DFT results

Task: estimate the r2SCAN meta-GGA result for Ge on Ga's site next to Zn on Ga's site in wurtzite GaN (space group P63mc) (charge 0) (remark: such values missed their lab check, which had only other elements).
Answer: initial-state Ga 2p core-level shift ΔEB with respect to the perfect crystal for the atom at 2.7 Å from the defect centre 0.00 eV, initial-state contribution to the Ga 2p XPS binding-energy shift from the pristine crystal, averaged over 2 atoms 2.8 Å from the defect centre 0.01 eV, initial-state Ga 2p core-level shift ΔEB with respect to the perfect crystal for the atom at 3.5 Å from the defect centre -0.18 eV, initial-state contribution to the Ga 2p XPS binding-energy shift from the pristine crystal, averaged over 2 atoms 4.2 Å from the defect centre -0.20 eV and initial-state Ga 2p core-level shift ΔEB with respect to the perfect crystal for the atom at 4.8 Å from the defect centre -0.21 eV